Computed values

Calculations on the gas-phase protolysis SiH(N(CH3)2)(OCH3)2 + CH3OH → Si(N(CH3)2)(OCH3)3 + H2 with ωB97M-V//ωB97X-D3(BJ) (remark: this method missed its lab check on activation energies) yield an activation enthalpy ΔH‡ at 298 K for the singlet pathway from isolated reactants of 102.5 kJ mol⁻¹.
Calculations on the gas-phase silylation reaction Co(CH$_{2}$CHCH$_{2}$)(CO)$_{3}$ + Si$_{2}$Cl$_{6}$ → Co(SiCl$_{3}$)(CO)$_{3}$ + SiCl$_{3}$CH$_{2}$CHCH$_{2}$ with PBE0-D3(BJ)//ωB97X-D3(BJ) (remark: not checked against measurements; part of the path wasn't followed, so the barrier may be higher) yield an activation enthalpy ΔH‡ at 298 K for the singlet pathway from isolated reactants of 160.6 kJ mol⁻¹.
With ωB97M-V//ωB97X-D3(BJ), we obtain for the gas-phase protolysis Ru(CH2CHCH2)2(cod) + N2H4 → Ru(CH2CHCH2)(NH2NH)(cod) + CH3CHCH2 (cod: 1,5-cyclooctadiene) (remark: this method missed its lab check on activation energies; a far lower saddle may exist) an activation enthalpy ΔH‡ at 298 K for the singlet pathway from isolated reactants of 99.5 kJ mol⁻¹.
Calculations on the bimolecular gas-phase exchange SiF$_{4}$ + SiCl$_{4}$ → SiClF$_{3}$ + SiCl$_{3}$F with ωB97M-V//ωB97X-D3(BJ) (remark: not checked against measurements) yield an activation enthalpy ΔH‡ at 298 K for the singlet pathway from isolated reactants of 166.9 kJ mol⁻¹.
With PBE0-D3(BJ)//ωB97X-D3(BJ), we obtain for Rh(Me-amd)(CO)$_{2}$(g) + O(g) → Rh(CH$_{3}$NC(CH$_{3}$)NCH$_{2}$)(CO)$_{2}$(g) + OH(g) (Me-amd: N,N'-dimethylacetamidinate) (remark: the same calculation in ωB97M-V missed its lab check on activation energies) an enthalpy barrier at 298 K with respect to the free reactants on the triplet potential energy surface of -58.9 kJ mol⁻¹.
With ωB97M-V//ωB97X-D3(BJ), we obtain for the reaction of SiBr$_{4}$ with CH$_{3}$CH(CH$_{3}$)OH to form SiBr$_{3}$OCH(CH$_{3}$)$_{2}$ and HBr in the gas phase (remark: this method missed its lab check on activation energies; part of the path wasn't followed, so the barrier may be higher) an activation enthalpy ΔH‡ at 298 K for the singlet pathway from isolated reactants of 43.3 kJ mol⁻¹.
With PBE0-D3(BJ)//ωB97X-D3(BJ), we obtain for the gas-phase ligand exchange Rh(hfac)(CO)2 + SiH2Cl2 → RhH(CO)2 + SiHCl2OC(CF3)(CHC(CF3)(O)) (hfac: hexafluoroacetylacetonate) (remark: not checked against measurements; the saddle lies below the separated products) an activation enthalpy ΔH‡ at 298 K for the singlet pathway from isolated reactants of 77.5 kJ mol⁻¹.
With PBE0-D3(BJ)//ωB97X-D3(BJ), we obtain for the bimolecular gas-phase exchange ZnH(C$_{2}$H$_{5}$) + SiH$_{4}$ → ZnH$_{2}$ + SiH$_{3}$CH$_{2}$CH$_{3}$ (remark: not checked against measurements) an activation enthalpy ΔH‡ at 298 K for the singlet pathway from isolated reactants of 116.1 kJ mol⁻¹.
With ωB97M-V//ωB97X-D3(BJ), we obtain for the gas-phase ligand exchange PtH(CH3)2Cp + BH3 → PtH2(CH3)Cp + BH2CH3 (remark: not checked against measurements; a lower saddle may exist) an activation enthalpy ΔH‡ at 298 K for the singlet pathway from isolated reactants of 65.2 kJ mol⁻¹.
Calculations on the gas-phase ligand exchange SiF4 + GeH4 → SiHF3 + GeH3F with CCSD(T)//ωB97X-D3(BJ) (remark: not checked against measurements; its basis overbinds saddles with such heavy atoms, so the barrier is probably too low) yield an activation enthalpy ΔH‡ at 298 K for the singlet pathway from isolated reactants of 207.7 kJ mol⁻¹.
Calculations on the gas-phase protolysis TaH3Cp2 + HCl → TaH2Cp2Cl + H2 with r2SCAN-D4//ωB97X-D3(BJ) (remark: the same calculation in ωB97M-V missed its lab check on activation energies) yield an activation enthalpy ΔH‡ at 298 K for the singlet pathway from isolated reactants of 62.9 kJ mol⁻¹.
Calculations on the reaction of Al(C$_{2}$H$_{5}$)$_{2}$Cl with HCl to form Al(C$_{2}$H$_{5}$)Cl$_{2}$ and C$_{2}$H$_{6}$ in the gas phase with PW6B95-D3(BJ)//ωB97X-D3(BJ) (remark: the same calculation in ωB97M-V missed its lab check on activation energies) yield an activation enthalpy ΔH‡ at 298 K for the singlet pathway from isolated reactants of -2.0 kJ mol⁻¹.